Computed values

| Crystal | Symmetry | Case | Functional | Result | observed |
|---|---|---|---|---|---|
| Ga4 Mn1 Ti2 Zn1 | P4/mmm | - | PBEsol | volumetric mass density 7.22 g/cm^3; E_compound − E_competing phases 25 meV/atom; density of states at the Fermi level 0.50 per eV per atom | - |
| Al2 Fe1 O9 Rh3 | P6₃/mmc | - | r2SCAN+U | volumetric mass density 6.11 g/cm^3 | - |
| As1 Ba1 Ge1 In1 Mn1 Ni3 Zn1 | P4/nmm | - | r²SCAN | volumetric mass density 7.10 g/cm^3; E_compound − E_competing phases 77 meV/atom; cohesion energy 3.77 eV per atom; density of states at the Fermi level 0.41 per eV per atom | - |
| Al1 Pd2 Sc1 | P6₃/mmc | - | r²SCAN | volumetric mass density 6.97 g/cm^3; E_compound − E_competing phases 40 meV/atom; cohesion energy 4.88 eV per atom; density of states at the Fermi level 0.67 per eV per atom | - |
| Zn4As2Se | P4/mmm | - | r2SCAN+rVV10 | volumetric mass density 4.78 g/cm^3; E_compound − E_competing phases 234 meV/atom; cohesion energy 2.37 eV per atom | - |
| Ge1 Se1 | Pmn2₁ | - | optB86b-vdW | volumetric mass density 5.39 g/cm^3; E_compound − E_competing phases 22 meV/atom | Ge1 Se1 (orthorhombic, Pnma): density 5.6 g/cm³ (298 K) |
| V | P4₁32 | NSP calculation | r²SCAN | volumetric mass density 6.18 g/cm^3; cohesion energy 4.51 eV per atom; density of states at the Fermi level 1.166 per eV per atom | V (bcc, Im-3m): density 6.1 g/cm³, cohesive energy 123 kcal/mol, or 5.33 eV per atom (heat of sublimation) |
| Zn2S3 | I41/amd | - | r2SCAN+rVV10 | volumetric mass density 3.60 g/cm^3; E_compound − E_competing phases 69 meV/atom; cohesion energy 3.23 eV per atom | - |
| FeIrAl | C2/m | - | r2SCAN+rVV10 | volumetric mass density 11.63 g/cm^3; cohesion energy 5.98 eV per atom; density of states at the Fermi level 0.26 per eV per atom | - |
| spinel CoRh₂S₄ | - | - | r²SCAN | volumetric mass density 5.50 g/cm^3; E_compound − E_competing phases -19 meV/atom; cohesion energy 4.51 eV per atom | - |
| Cl7 Sb1 Zn1 | P1̄ | - | r2SCAN+rVV10 | volumetric mass density 3.19 g/cm^3; E_compound − E_competing phases 3 meV/atom; cohesion energy 2.59 eV per atom | - |
| Fe1 Ge1 Ni4 Te2 | R3m | - | r²SCAN | volumetric mass density 7.36 g/cm^3; E_compound − E_competing phases 36 meV/atom; cohesion energy 4.15 eV per atom; density of states at the Fermi level 0.50 per eV per atom | - |
| Be4 C3 Si1 | I4̄m2 | - | r²SCAN | volumetric mass density 2.73 g/cm^3; E_compound − E_competing phases 131 meV/atom; cohesion energy 5.50 eV per atom | - |
| O7 P2 Si1 | P1̄ | - | r²SCAN | volumetric mass density 3.30 g/cm^3; E_compound − E_competing phases 53 meV/atom; cohesion energy 5.59 eV per atom | O7 P2 Si1 (AIII, monoclinic, P21/c): density 3.046 g/cm³ (single crystal, X-ray density, X-ray diffraction) |
| Al6 Ca10 N30 Si13 | P1 | - | r²SCAN | volumetric mass density 3.25 g/cm^3; E_compound − E_competing phases 63 meV/atom; cohesion energy 5.60 eV per atom | - |
| Mg2Ga2S5 | P-3m1 | - | r2SCAN+rVV10 | volumetric mass density 3.22 g/cm^3; E_compound − E_competing phases 8 meV/atom; cohesion energy 4.00 eV per atom | - |